DFT results

r²SCAN+SOC predicts that TaSiP(100) surface (P4/nmm) (t$_{film}$ = 5.1 Å) has a surface energy of 2.28 J/m².
HSE predicts that CoPt$_{5}$Ni$_{4}$(110) surface (P4/mmm) (t$_{film}$ = 7.6 Å) (remark: doubtful: it includes the strain energy of another functional's geometry) has a surface energy of 1.87 J/m².